First-principles data

Pd4CaBaAs4 in No. 139 was studied in GGA-PBEsol, where its volume per atom equals 19.9 Å³/atom.
Within GW (G0W0 from PBE), SnPbO2 in No. 99 is found to have a calculated E_gap of 1.10 eV.
Al2Ru in No. 139 was studied in r2SCAN+rVV10, where its Hill shear modulus equals 139.5 GPa, its E_VRH equals 335.2 GPa, its c11 equals 330.9 GPa, its c12 equals 118.6 GPa, its c13 equals 120.5 GPa and its c33 equals 306.3 GPa.
Within RPBE, Co2Zr2PSb in No. 160 is found to have a calculated E_gap of 1.06 eV.
MgCdZn2S4 in P3m1 (-1% biaxial strain in the (0001) plane) was studied in r²SCAN, where its strain energy equals 1.647 meV per atom and its mean in-plane stress (negative in compression) equals -1.229 GPa.
Within GGA-PBE, MgSiO3 in R3c is found to have a hole effective mass (harmonic mean over directions) of 1.832 m₀, a Hill shear modulus of 137.6 GPa, an E_VRH of 339.8 GPa, a c11 of 445.6 GPa and a c12 of 148.1 GPa. When MgSiO3 (perovskite, Pnma) is measured, the shear modulus is 184.2 GPa (298 K, Voigt-Reuss-Hill average). When MgSiO3 (phase not stated) is measured, the Young's modulus is 90 GPa (ceramic).
Within r²SCAN, Ti3MoN2 in Imm2 is found to have a volume per atom of 12.5 Å³/atom.
Within GGA-PBEsol, cubic lithium antimonide is found to have a Hill shear modulus of 27.95 GPa, an E_VRH of 65.84 GPa, a c11 of 49.08 GPa, a c12 of 26.57 GPa and a c44 of 50.51 GPa.
Within MACE-MPA-0 (machine-learned potential), CuNiFeCr in No. 99 is found to have a frequency of the lowest Γ-point optical mode (negative values denote imaginary frequencies) of 122.0 cm⁻¹.
Within MACE-MPA-0 (machine-learned potential), V3IrO8 in No. 12 is found to have a frequency of the lowest Γ-point optical mode (negative values denote imaginary frequencies) of 81.21 cm⁻¹.
Within GGA-PBEsol, schreibersite (triiron phosphide) (+1% uniaxial deformation along [001]) is found to have a strain averaged over the two transverse directions of -0.328 %.
Within PET-MAD-S 1.6 (machine-learned potential), ordered Sc0.5In0.5N in No. 12 (remark: without LO-TO splitting) is found to have a top zone-centre optical mode of 625 cm⁻¹.
Within GGA-PBE, ZrHf3Si4S4 in No. 107 (biaxially strained by +1.6% in the (100) plane, cell otherwise fixed) is found to have a mean in-plane stress (negative in compression) of 4.368 GPa.
L12 Al3Lu (ε_biax = +2% in the (001) plane) was studied in GGA-PBE, where its frequency of the lowest Γ-point optical mode (negative values denote imaginary frequencies) equals 148.8 cm⁻¹.
NbWMo2S8 in Pmm2 (+1.5% shear strain between [100] and [001]) was studied in r2SCAN+rVV10, where its calculated E_gap equals 0.00 eV.
rhombohedral cadmium metastannate (+2.4% uniaxial deformation along [0001], cell otherwise fixed) was studied in HSE06@PBE, where its calculated E_gap equals 2.59 eV. Experimentally, unstrained CdSnO3 (ilmenite, R-3) has a band gap of 3.07 eV.